Calculated properties

With r2SCAN meta-GGA, we obtain for the (100) surface of In3B2PAs4 (Imm2) (7.6 Å film) a density of states N(E) averaged over approximately E$_{F}$ ± 0.2 eV of 0.100 states/eV per atom. With r2SCAN meta-GGA, we obtain for the neutral point defect V$_\text{Zn}$ (next to 7 Ca, 1 Sr and 6 Zn) in SrCa$_{5}$Zn$_{6}$ (C2/m, no. 12) (36-atom host supercell) a density of states N(E) averaged over approximately E$_{F}$ ± 0.4 eV of 0.656 states/eV per atom. With DFT-LDA, we obtain for Rb$_{2}$MoCl$_{4}$Br$_{2}$ (I4/mmm, no. 139) a net magnetization of 0.2 μ_B/atom. With PET-OMAD-S (machine-learned potential), we obtain for chalcopyrite CuAlSe$_{2}$ (I-42d, no. 122) a Voigt–Reuss–Hill shear modulus of 26.61 GPa, a Young's modulus (Voigt–Reuss–Hill average) of 70.87 GPa, a C11 of 91.69 GPa, a C12 of 58.41 GPa, a C13 of 60.17 GPa and a C33 of 91.28 GPa. Calculations on ZrAgPdSn (F-43m) with SCAN (remark: doubtful: it includes the strain energy of another functional's geometry) yield a mixing enthalpy with respect to Fm-3m ZrPd$_{2}$Sn and Fm-3m ZrAg$_{2}$Sn of -36.61 meV atom⁻¹. Calculations on the neutral point defect O$_\text{i}$ in Co$_{5}$Ge (Cmmm, no. 65) (Co-rich environment, 36 atoms per supercell) with r²SCAN+rVV10 (remark: doubtful: it includes the strain energy of another functional's geometry) yield a defect formation energy of 0.5 eV. With optB86b-vdW, we obtain for Ti$_{2}$Rh (I4/mmm, no. 139) a density of states N(E) averaged over approximately E$_{F}$ ± 0.2 eV of 0.507 states/eV per atom and a ⟨v$_{F}$⟩ of 3.892 10⁵ m/s. With r²SCAN+SOC, we obtain for Ir$_{3}$PtGa$_{4}$ (P4/mmm, no. 123) (remark: doubtful: it includes the strain energy of another functional's geometry) a formation energy from the elements of -0.4 eV/atom. With r²SCAN+SOC, we obtain for the neutral point defect V$_\text{In}$ (site 1 of 3) in Pd$_{6}$CuIn$_{5}$ (C2/m, no. 12) (24-atom host supercell) a density of states N(E) averaged over approximately E$_{F}$ ± 0.4 eV of 0.367 states/eV per atom. Calculations on a (110) slab of LaPt (roughly 13 angstroms thick) with BLYP yield a work function φ of 2.5 eV. With HSE06 hybrid DFT, we obtain for Zn$_{4}$Cd$_{3}$InGa$_{4}$ (I4mm, no. 107) a calculated band-gap energy of 0.0 eV. Calculations on the point defect Ce$_\text{W}$ in NiWO$_{4}$ (P2/c, no. 13) (1 out of 4) with r2SCAN meta-GGA (remark: not the ground state; doubtful: it includes the strain energy of another functional's geometry) yield a substitutional energy of 0.0 eV.